DFT results

tetragonal MgZn₂O₃ (space group I4̄m2, #119) by MS1 -> volume 12.0 Å³ per atom
cubic CuGaC₄P₄ (space group P4̄3m, #215) by DFT (LDA) -> electron effective mass 1.40 electron masses
trigonal ZrSn₂Se₆ (space group P3̄m1, #164) by r²SCAN+D3(BJ)-ATM -> hole mass (harmonic mean over directions) 0.312 m_e
monoclinic Ag₂Al₂STeSe₂ (space group C2, #5), under biaxial strain of +1% in the (001) plane by B1WC -> computed smallest direct gap 2.174 eV